Calculated properties

ZnV2O6 in Amm2 was studied in OFR2, where its mean electron effective mass equals 1.65 m_e.

C10H14O4Pt in P-1 (at 4 GPa) was studied in r²SCAN+D3(BJ), where its mean electron effective mass equals 2.27 m_e.